Calculated properties

Within r2SCAN, wurtzite ZnO doped with Sn (2.08% of cation sites), charge-compensated by cation vacancies (2.08% of cation sites) (single-domain, fully relaxed Zn46SnO48 supercell, one special quasi-random structure) (remark: not checked against measurements) is found to have a piezoelectric constant e33 of 1.41 C/m², a piezoelectric constant e31 of -0.53 C/m², a piezoelectric constant e15 of -0.46 C/m² and a piezoelectric constant e31,f of a clamped film of -1.29 C/m².
Within HSE06 on r2SCAN geometries, an O atom (bonded to 1 In and 2 Ga; 3.84 Å from the defect) at an O vacancy (charge 0; the missing O was bonded to 3 Ga; nearest metals Ga at 1.5 Å, Ga at 1.7 Å, Ga at 1.9 Å, Ga at 3.6 Å and Ga at 3.6 Å) in amorphous InGaO_x (In/Ga = 1/5) (remark: such values missed their lab check; a learned potential made the glass) is found to have a quadrupole coupling C_Q of ¹⁷O of 5.13 MHz.
Within r2SCAN, Se-doped 4H-SiC (P6₃mc, 3.0×10²¹ cm⁻³, 6.25% of Si sites substituted) (periodic supercell, dopant charge state q = 0, k site next to 4 C, undoped r2SCAN cell parameters, site point group Cs, SOC not included) (remark: not checked against measurements; another form is close in energy, and other methods may prefer it; the conduction band edge is ill-defined) is found to have a shift on doping of the lowest level into which the conduction band edge splits of -0.310 eV, a spectral weight of the lowest level into which the conduction band edge splits of 41 %, a shift on doping of the second-lowest level into which the conduction band edge splits of -0.007 eV, a spectral weight of the second-lowest level into which the conduction band edge splits of 25 %, a shift on doping of the third-lowest level into which the conduction band edge splits of 0.178 eV and a spectral weight of the third-lowest level into which the conduction band edge splits of 14 %.
Within harmonic transition-state theory on rev-vdW-DF2, CH3OH* dissociation to CH3O* + H* on C6H6/Mo(110) with 1.7 C6H6 species/nm² (slab area 1.75 × 10⁻¹⁴ cm² per cell) (remark: this method missed its lab check on clean surfaces' barriers; any barrier to entering the layer is left out) is found to have a log10 of the reaction probability per collision from the gas (300 °C, if the layer doesn't block it) of 0.0.
Within rev-vdW-DF2, the reaction Rh(C2H4)2(acac)* → Rh(C2H4)2* + acac* on Rh(211) precovered with 11.2 H per nm² (1.78 nm² cell, acac: acetylacetonate) (remark: this method missed its lab check on clean surfaces' barriers) is found to have an activation barrier from the adsorbed reactant of 0.47 eV, an energy of the transition state relative to the gas-phase reactant of -1.52 eV and an energy of the transition state less that on the clean surface, both relative to the gas of 0.81 eV.
Within DD-PBE0 on HSE06 geometries, the N–N complex (N_{O}–N_{O}) in baddeleyite (ZrO2) (charge +1, spin 1/2, on the O site with 3 Zr at a mean 2.09 Å and the O site with 3 Zr at a mean 2.09 Å, about C1 symmetry, nucleus: Zr with 6 O at 2.04 to 2.30 Å and 1 N at 2.22 Å, 3.07 Å from the atom with the most spin) is found to have a quadrupole coupling eQVzz/h of ⁹¹Zr of -25.8 MHz and a net spin on the atom (in its Voronoi cell) of 0.044 electrons.
The solute element Pt at the (100)-oriented free surface of Cu (space group No. 225) (unreconstructed vicinal (9 -1 1) surface, steps along [011], terrace width 11.4 Å, one Pt per 7.6 Å of step length, Pt adatom at a terrace site) was studied in PBEsol (remark: converged only to about 0.04 eV), where its change in the work function from the clean surface's equals 0.05 eV.
Within r2SCAN with half a core hole, an O atom (neighbours Ga at 1.88 Å (which has 4 O), Zn at 2.01 Å (4 O), Zn at 2.04 Å (4 O), Zn at 2.07 Å (4 O); 3.14 Å from the defect) at an O vacancy (charge +2; the missing O was bonded to 2 Ga and 1 Zn; nearest metals Ga at 3.0 Å, Zn at 3.0 Å, Ga at 3.0 Å, Ga at 3.0 Å and Ga at 3.7 Å) in amorphous GaZnO_x (Ga/Zn = 1/1) (1 eV smearing, energy calibration from the experimental ZnO peak position) (remark: such values missed their lab check; a learned potential made the glass; includes a lasting rearrangement of the glass) is found to have an onset of the O K-edge absorption (where the cross-section reaches 0.25 Mb) of 532.52 eV, a centroid of the O K-edge absorption (over 528 to 548 eV) of 538.84 eV and a peak energy of the O K-edge absorption (the only peak) of 535.8 eV.
gaseous ZrF(NH2) (name: amidofluorozirconium) was studied in binary-encounter-Bethe (BEB) theory on G0W0 levels//ωB97X-D3(BJ) (remark: not checked against measurements; a ground state's spin is unsure), where its total electron-impact ionization cross section at 50 eV equals 9.41 Å², its total electron-impact ionization cross section at 70 eV equals 9.81 Å², its total electron-impact ionization cross section at 100 eV equals 9.54 Å², its total electron-impact ionization cross section at 200 eV equals 7.69 Å², its total electron-impact ionization cross section at 500 eV equals 4.61 Å² and its total electron-impact ionization cross section at 1000 eV equals 2.82 Å².
The band of the rock of CH3 bonded to Si (the highest in wavenumber of 3 such; 3 modes per cell) at the reacting site before the step O-SiMe3* + SiCl4 → O-SiCl3* + SiMe3Cl (earlier: SiMe3(NMe2) binds at O-H and loses NMe2 as HNMe2) on (101)-oriented alpha-cristobalite SiO2 with 4.9 Q3 Si-OH surface sites per nm² (computational cell 1.6 nm² in area) was studied in r2SCAN+rVV10 (remark: such values missed their lab check in r2SCAN+rVV10), where its harmonic wavenumber of the band's lowest mode equals 852 cm-1, its harmonic wavenumber of the band's highest mode equals 875 cm-1, its harmonic wavenumber (as seen by a field normal to the surface) equals 875 cm-1 and its harmonic wavenumber (as seen by a field parallel to the surface) equals 855 cm-1.
The N–B complex (N_{i}–B_{Ga}) in GaN (q = +3) was studied in r2SCAN (remark: such values missed their lab check, which had only other elements), where its initial-state Ga 2p binding-energy shift from the perfect crystal (mean over 2 atoms 3.1 Å from the defect's centre) equals 1.35 eV, its initial-state Ga 2p binding-energy shift from the perfect crystal (mean over 2 atoms 3.2 Å from the defect's centre) equals 1.67 eV, its initial-state Ga 2p binding-energy shift from the perfect crystal (one atom 3.3 Å from the defect's centre, the 3rd highest in value of 3 sorts there) equals 0.98 eV, its initial-state Ga 2p binding-energy shift from the perfect crystal (mean over 2 atoms 3.3 Å from the defect's centre, the 2nd highest in value of 3 sorts there) equals 1.12 eV, its initial-state Ga 2p binding-energy shift from the perfect crystal (mean over 3 atoms 3.3 Å from the defect's centre, the highest in value of 3 sorts there) equals 1.47 eV and its initial-state Ga 2p binding-energy shift from the perfect crystal (one atom 3.4 Å from the defect's centre) equals 1.44 eV.
gaseous sextet Co(SiH2Cl)Cl3 was studied in ωB97X-D3(BJ) (remark: a species has a lower, rearranged form; a species is a high-lying sextet, not what would really form), where its dipole moment equals 1.34 D.
Within LC-ωPBE-D3(BJ)/SMD//B3LYP-D4, the oxidative attack of HO2⁻ on the Si–Si bond of the SiF3–SiH(SiH3)2 cluster model of Si in water (1 M etchant, +3 explicit H2O, multi-step oxidation) (remark: this method missed its lab check; no saddle was found, so a constrained structure stands in for it) is found to have a Gibbs energy of the first transition state relative to the separated reactants (Si-O forms, 25 °C) of 24.3 kJ/mol.
Within r2SCAN molecular dynamics, the recoil ejection of MgF from the surface of initially bare MgO(100), then modified (O replaced by 2 F: 8.5 per nm²) (kick along the outward normal to the group MgF as a whole with ligands that it shared with its neighbours, which has 3 Mg-F, 1 Mg-O and 1 F-Mg bonds to the surface and whose Mg is outermost, 1.41 nm² cell at 0 K, one trajectory after a recoil of 9.7 eV, the departing fragment being the kicked atoms with any ligands that hung on them, less any that have broken away) is found to have a kinetic energy of the departing fragment along the normal (at 8.3 fs) of 8.48 eV, a kinetic energy of the departing fragment along the normal (at 17.18 fs) of 6.66 eV, a kinetic energy of the departing fragment along the normal (at 26.19 fs) of 5.03 eV, a kinetic energy of the departing fragment along the normal (at 37.92 fs) of 3.39 eV, a kinetic energy of the departing fragment along the normal (at 53.57 fs) of 1.79 eV and a kinetic energy of the departing fragment along the normal (at 74.62 fs) of 1.12 eV.
The nearest metal to an H on metal at an O vacancy holding one H (charge -1; with two electrons trapped on metals) in amorphous In-Ga-Zn oxide (In:Ga:Zn = 1:4:1) was studied in LAK ΔSCF on r2SCAN geometries (remark: not checked against measurements; a learned potential made the glass; without the cell's charged background, about 0.2 eV higher per unit of positive charge; some sites may ionize in a larger cell; some sites include a lasting rearrangement of the glass; most sites are probably less stable than at charge +1), where its core-level Ga 2p binding-energy shift (relative to its element's mean in the defect-free film, mean over 19 sites where that is Ga) equals -0.26 eV, its core-level Ga 2p binding-energy shift (relative to its element's mean in the defect-free film, lowest of 19 sites where that is Ga) equals -0.76 eV, its core-level Ga 2p binding-energy shift (relative to its element's mean in the defect-free film, highest of 19 sites where that is Ga) equals 0.37 eV, its core-level Ga 2p binding-energy shift (relative to its element's mean in the defect-free film, mean over the 13 sites where it's bonded to 3 O and 1 H) equals -0.24 eV, its core-level Ga 2p binding-energy shift (relative to its element's mean in the defect-free film, mean over the 6 sites where it's bonded to 4 O and 1 H) equals -0.33 eV and its core-level Zn 2p binding-energy shift (relative to its element's mean in the defect-free film, mean over 6 sites where that is Zn) equals -0.01 eV.
Within PBEsol, the band of the torsion of OH bonded to Ga (one mode per cell) at the reacting site before the step O-HfCl3* + H2O → O-HfCl2(OH)* + HCl (earlier: HfCl4 binds at O-H and loses Cl as HCl) on amorphous InGaZnO4 slab bearing 6.9 OH per square nanometer of surface (computational cell 1.2 nm² in area) (remark: such values missed their lab check in r2SCAN+rVV10; one small patch, and a learned potential made the glass; other bonds also changed, which the equation doesn't show) is found to have a harmonic wavenumber of 657 cm-1.
Within RPBE on r2SCAN geometries, Cr diffusion by exchange with a vacancy in HfB2 (space group No. 191) (substitutional on the Hf site, paired with V_Hf) (remark: the same calculation in r2SCAN missed its lab check; may not be converged with the cell's size) is found to have an activation energy of diffusion at a fixed vacancy concentration of 5.15 eV.
Within rev-vdW-DF2, F atom transfer from adsorbed AlF3 to the Al-terminated NiAl(100) surface, leaving AlF2* is found to have a Al-F distance in the transition state (breaking bond) of 3.36 Å, a magnitude of the transition state's imaginary frequency (rigid slab) of 31 cm-1, a net Bader charge on the adsorbate in the transition state of -1.67 e and a zero-point correction to the forward barrier of -0.02 eV.
C on O's site next to La on Zr's site in HfZrO4 (space group Pc) (polar orthorhombic phase, Hf and Zr in alternate (001) planes, charge 0, spin 1/2, on the O site with 1 Hf and 2 Zr at a mean 2.11 Å, about C1 symmetry, nucleus: O with 2 Zr at 2.00 to 2.20 Å and 1 Hf at 2.10 Å, 2.85 Å from the atom with the most spin) was studied in PBEsol on HSE06 geometries, where its isotropic ¹⁷O hyperfine coupling a equals -8.44 MHz, its axial ¹⁷O hyperfine coupling b (A∥ = a + 2b) equals -3.53 MHz, its quadrupole coupling eQVzz/h of ¹⁷O equals 0.90 MHz and its net spin on the atom (in its Voronoi cell) equals 0.029 electrons.
MgZnO2 in space group Pmc2₁ doped to 2.6×10²¹ cm⁻³ with Si on the Mg sublattice (12.5% of sites) (long-range-ordered alloy, regularly spaced neutral dopants, constrained to the pristine r2SCAN cell, no SO coupling) was studied in LAK on r2SCAN geometries (remark: not checked against measurements), where its shift of the valence band edge on doping (aligned at the host's cores) equals -0.186 eV, its spectral weight kept by the valence band edge equals 80 %, its share of the valence band edge on Si equals 0.2 %, its shift of the conduction band edge on doping (aligned at the host's cores) equals -0.335 eV, its spectral weight kept by the conduction band edge equals 94 % and its share of the conduction band edge on Si equals 2.3 %.
Within transition-state theory on rev-vdW-DF2//r2SCAN+rVV10, the reaction Si4H10(g) → Si2H5* + Si2H5* (dissociative adsorption; the two halves go to facing atoms of two dimer rows) at whichever two nearby dimer atoms give the lowest path (bare Ge and bare Ge) on bare Ge(001)-2×1 surface (slab model with a 2.56 nm² lateral cell) (remark: r2SCAN+rVV10 missed its lab check on barriers; a lower path may exist) is found to have a log10 of the rate constant of crossing the barrier in s⁻¹ (from the adsorbed state, 300 °C) of 4.9, a log10 of the rate constant of crossing the barrier in s⁻¹ (from the adsorbed state, 400 °C) of 6.1 and a log10 of the rate constant of crossing the barrier in s⁻¹ (from the adsorbed state, 500 °C) of 7.0.
H atom transfer from adsorbed CH3CH to the Al-terminated Ni2Al3(10-11) surface, leaving CH3C* was studied in RPBE//rev-vdW-DF2 (remark: not checked against measurements), where its reaction energy (each species adsorbed separately) equals -0.24 eV.
a normal Si-Si bond with an extra O atom near the interface of SiO2 on the (001) face of relaxed Si0.25Ge0.75 (at a depth of 0.7 Å in the Si0.25Ge0.75 from interface 2) was studied in HSE06 (remark: one site in one model; its rebonding leaves an atom further out short of a bond), where its net spin moment (charge state -2) equals 0.00 μB, its length of the O atom's shortest bond, to Si (charge state -2) equals 1.635 Å and its intrinsic atomic orbital (IAO) charge of the O atom (charge state -2) equals -0.90 e.
A Zn atom (with a share of the trapped electrons; neighbours O at 1.93 and 1.97 Å; nearest metal Zn at 2.37 Å; 1.53 Å from the defect) at an O vacancy with one H 3.2 Å away (charge -1; as H on metal; the missing O was bonded to 4 Zn; the metals nearest to the vacant site are Zn at 1.5 Å, Zn at 1.6 Å, Zn at 2.0 Å, Zn at 2.7 Å and Zn at 3.2 Å) in amorphous In-Zn oxide (In:Zn = 1:3) was studied in LAK on r2SCAN geometries (remark: such values missed their lab check; a learned potential made the glass; it may ionize in a larger cell; metals trap two of the electrons, and in HSE06 such forms are almost never as stable as charge +1), where its quadrupole coupling C_Q of ⁶⁷Zn equals 45.5 MHz and its field-gradient asymmetry η equals 0.21.
Within r2SCAN+rVV10, the reaction Hf* + 4 F* + 2 HI(g) → HfF2I2(g) + 2 HF(g) at the added Hf atom (originally bonded to 6 F) on HfF4(100) surface with one added formula unit of HfF4 (periodic surface cell, 1.52 nm² in area) (remark: this method missed its lab check on which materials etch) is found to have an overall reaction energy per atom removed of 2.76 eV.
the gas-phase dissociation BMe3(thf) → BMe3 + THF (thf: tetrahydrofuran) was studied in PBE0-D3(BJ)//ωB97X-D3(BJ) (remark: not checked against measurements), where its bond dissociation energy at 0 K equals 0.25 eV.
Within r2SCAN, the recoil ejection of O from the surface of clean TiN(100) after substituting O for N at 1.4 nm⁻² (O atom 0.14 Å below the topmost atom, with 5 O-Ti bonds to the surface, recoil along the outward surface normal, 0.71 nm² cell, 0 K) is found to have a mean length of its O-Ti bonds to the surface (before the kick) of 2.21 Å, a Bader charge of the kicked O (before the kick) of -1.42 e and a mean Bader charge of the Ti bonded to it (before the kick) of 1.76 e.
the aqueous conversion of [Co(NO3)3(H2O)3]⁻ (octahedral, quartet, ligand bound by 3 O) to [Co(NO3)3(H2O)]⁻ (capped trigonal prismatic, quartet, ligand bound by 6 O) (balanced by liquid water; ligand, in any protonation state: nitrate) was studied in r2SCAN-D4/SMD//B3LYP-D4 with no outer waters (remark: not checked against measurements), where its standard Gibbs energy change at 25 °C equals -15.2 kJ/mol.
Ge on Si's site next to interstitial F in 4H-SiC (space group P63mc) (4H polytype, charge -1, on the Si site with 4 C at 1.88 to 1.89 Å) was studied in r2SCAN (remark: such values missed their lab check), where its initial-state C 1s binding-energy shift from the perfect crystal (one atom 3.0 Å from the defect's centre) equals -0.18 eV, its initial-state Si 2p binding-energy shift from the perfect crystal (one atom 3.1 Å from the defect's centre, the lower in value of 2 sorts there) equals -0.52 eV, its initial-state Si 2p binding-energy shift from the perfect crystal (one atom 3.1 Å from the defect's centre, the higher in value of 2 sorts there) equals -0.19 eV, its initial-state C 1s binding-energy shift from the perfect crystal (mean over 2 atoms 3.3 Å from the defect's centre) equals -0.81 eV, its initial-state Si 2p binding-energy shift from the perfect crystal (mean over 2 atoms 3.4 Å from the defect's centre) equals -0.58 eV and its initial-state Si 2p binding-energy shift from the perfect crystal (one atom 4.0 Å from the defect's centre) equals -0.31 eV.
An O atom (neighbours Ga at 1.84 Å (which has 4 O), Ga at 1.86 Å (5 O), In at 2.05 Å (6 O); 3.53 Å from the defect) at an O vacancy with one H 4.3 Å away (charge -1; as H on metal; the missing O was bonded to 2 In and 1 Ga; the metals nearest to the vacant site are In at 1.8 Å, In at 2.0 Å, In at 2.2 Å, In at 2.3 Å and In at 3.8 Å) in amorphous In-Ga oxide (In:Ga = 2:1) was studied in r2SCAN ΔSCF (remark: not checked against measurements; a learned potential made the glass; it may ionize in a larger cell; metals trap two of the electrons, and in HSE06 such forms are almost never as stable as charge +1; without the cell's charged background, about 0.2 eV higher per unit of positive charge), where its core-level O 1s binding-energy shift (relative to its element's mean in the defect-free film) equals -0.48 eV.
Within transition-state theory with Eckart tunneling on ωB97M-V//ωB97X-D3(BJ), the gas-phase protonolysis Si(CH3)3(N(CH3)2) + HBr → SiBr(CH3)3 + HN(CH3)2 (remark: this method missed its lab check on rates; overstated, as the saddle lies below the reactants) is found to have a log10 of the reaction probability per collision (100 °C, high-pressure limit) of -6.3, a log10 of the reaction probability per collision (200 °C, high-pressure limit) of -6.1, a log10 of the reaction probability per collision (300 °C, high-pressure limit) of -5.9 and a log10 of the reaction probability per collision (400 °C, high-pressure limit) of -5.8.
Within HSE06, Zn on Al's site next to interstitial H in alpha-Al2O3 (space group R-3c) (charge +2, spin 1, about C1 symmetry) is found to have a net spin on all the Al atoms of -0.04 electrons, a net spin on all the H atoms of 0.00 electrons, a net spin on all the O atoms of 2.04 electrons and a net spin on all the Zn atoms of 0.00 electrons.